Calculated properties

TaSi2 (P6_222), carbon trapped by the tantalum vacancy, C coordinated by 4 Si by r²SCAN → energy quantum of the softest of the three localised carbon vibrations with the host held fixed 55 meV, C vibrational energy ħω (middle of three modes, frozen host lattice) 77 meV, highest C vibrational frequency ħω in the rigid-lattice approximation 80 meV